Calculations on AlZn2LaGe (Imm2, no. 44) with PBEsol yield a longitudinal sound velocity vl (polycrystalline) of 4.711 km s⁻¹, a S-wave velocity of the polycrystalline material of 2.643 km s⁻¹ and a Debye temperature ΘD from the average sound velocity of 327.9 K. Calculations on half-Heusler IrHfSb with PET-OMAD-S (machine-learned potential) yield a longitudinal sound velocity vl (polycrystalline) of 4.221 km s⁻¹, a S-wave velocity of the polycrystalline material of 2.031 km s⁻¹ and a Debye temperature ΘD from the average sound velocity of 248.2 K.